DFT results

Calculations on an F atom (in F5W; bonded to W, and to Co of the surface; F-W 2.01 Å, F-surface Co 2.09 Å; one of 2 alike) of the adsorbed product of the step WF6 → WF5* + F* on bare (0001)-oriented cobalt surface (at a coverage of 1.19/nm²) with RPBE ΔSCF on r2SCAN+rVV10 geometries (remark: its lab check passed, but had no case like this; the product may have lower forms) yield an E_B(F 1s) (E_F = 0, calibrated to one experimental line) of 683.85 eV.
Calculations on an added F atom (bonded to 1 Si at 1.61 Å; 0.7 Å into the amorphous SiO2 from the Si0.75Ge0.25/SiO2 interface at the channel's lower face) at a Si dangling bond (backed by two Ge and one Si) with added F (charge 0; at the Si0.75Ge0.25/SiO2 interface at the channel's lower face) in a stack of HfO2/SiO2 on Si0.75Ge0.25(001) strained to Si with HSE06 ΔSCF (remark: atoms' shifts narrowly missed their lab check; one small model of the interface; the alloy is an ordered stand-in) yield a F 1s line position on the binding-energy scale (Si₀.₇₅Ge₀.₂₅ VBM at zero, calibrated to one measured line) of 685.40 eV.
Calculations on an F atom (in C5HF6O2; bonded to C; one of 6 alike) of reacted hexafluoroacetylacetone (enol) (split into C5HF6O2 (on N and Si) and H (on N)) on bare β-Si3N4(0001) (coverage 0.67 per nm²) with r2SCAN ΔSCF on r2SCAN+rVV10 geometries (remark: its lab check passed, but had no case like this; the surface is metastable, as it has a lower form; other products may be lower) yield a F 1s BE (vs. E_vac of the adsorbate-free surface, one-point calibration to experiment) of 693.08 eV.
With PBEsol ΔSCF on r2SCAN+rVV10 geometries, we obtain for a surface F atom (bonded to Si of the adsorbate; level with the adsorbate-free surface's top heavy atom) beside reacted SiMe3Cl (split into C3H9Si (on F) and Cl (on Zn)) on fluorinated wurtzite ZnO(10-10), with 11.9 F per nm² (coverage 0.75 per nm²) (remark: its lab check passed, but had no case like this; the surface is metastable, as it has a lower form; other products may be lower) a F 1s BE (vs. E_vac of the adsorbate-free surface, one-point calibration to experiment) of 691.98 eV.
Calculations on an F atom (in C2F3O2; bonded to C, and to Y of the surface) of the adsorbed product of the step OH* + CF3COOH → O2CCF3* + H2O on hydroxylated (111) surface of bixbyite-type Y₂O₃ with a bridging OH coverage of 3.1 nm⁻² (at a coverage of 0.52/nm²) with r2SCAN ΔSCF on r2SCAN+rVV10 geometries (remark: its lab check passed, but had no case like this; the product may have lower forms) yield a F 1s BE (vs. E_vac of the adsorbate-free surface, one-point calibration to experiment) of 692.98 eV.
Calculations on an F atom (bonded to 2 Al of the surface; one of 2 alike) of the adsorbed product of the step WF5* → WF4* + F* (earlier: WF6 dissociates at its bond to F) on bare (111)-oriented aluminum surface (at a coverage of 0.91/nm²) with r2SCAN ΔSCF on r2SCAN+rVV10 geometries (remark: its lab check passed, but had no case like this; not fully relaxed in its magnetic state; may be in another magnetic state; the product may have lower forms) yield an E_B(F 1s) (E_F = 0, calibrated to one experimental line) of 685.90 eV.
With PBEsol ΔSCF on r2SCAN+rVV10 geometries, we obtain for a surface F atom (bonded to Si, and to Ti of the adsorbate; 0.1 Å above the adsorbate-free surface's top heavy atom) beside intact adsorbed Ti(NMe2)4 on F-terminated Si(100)-(2×1) (one F per dimer atom) (at a coverage of 0.85/nm²) (remark: its lab check passed, but had no case like this; partly dissociated, with a bond stretched by over 18%; at best metastable, as a reacted form is lower) a F 1s BE (vs. E_vac of the adsorbate-free surface, one-point calibration to experiment) of 690.71 eV.
With r2SCAN ΔSCF on HSE06 geometries, we obtain for an added F atom (bonded to 1 C at 1.42 Å; 0.5 Å into the amorphous SiO2 from the interface at the C face (000-1) of 4H-SiC) at a C dangling bond (backed by three Si) with added F (charge 0; 0.2 Å into the 4H-SiC from the interface at the C face (000-1) of 4H-SiC) in a stack of 4H-SiC with SiO₂ films on its polar faces (remark: atoms' shifts narrowly missed their lab check; one small model of the interface) a F 1s BE (vs. 4H-SiC VBM, calibrated to one measured line) of 684.67 eV.